Simulation summary

r2SCAN+rVV10 predicts that a surface N atom (bonded to H and Si, and to Hf of the adsorbate; donating an H bond to N; 0.1 Å above the adsorbate-free surface's top heavy atom) beside the adsorbed product of the step N-H* + HfCp(NMe2)3 → N-Hf(C5H5)(NMe2)2* + HNMe2 on NH<sub>2</sub>/NH-terminated β-Si<sub>3</sub>N<sub>4</sub>(0001) with 6.0 NH<sub>2</sub> nm⁻² and 6.0 NH nm⁻² (coverage 0.67 per nm²) (remark: the product may have lower forms) has a N–H bond length of 1.02 Å, a N–Si bond length of 1.73 Å, an interatomic distance of the N-Hf bond (substrate to adsorbate) of 2.06 Å and a r(H···N) as hydrogen-bond donor of 2.09 Å. r2SCAN+rVV10 predicts that an N atom (in C11H25HfN3; bonded to H, 2 C and Hf; donating an H bond to O; N-C 1.47 to 1.48 Å, N-Hf 2.39 Å) of reacted HfCp(NMe2)3 (turned into C11H25HfN3 (with H2 from the slab, on O)) on α-quartz SiO<sub>2</sub>(0001) with a geminal silanol density of 9.7 nm⁻² (coverage 0.70 per nm²) (remark: other products may be lower) has a N–H bond length of 1.02 Å, a r(H···O) as hydrogen-bond donor of 2.01 Å and a height above the topmost non-hydrogen atom of the adsorbate-free surface of 2.3 Å.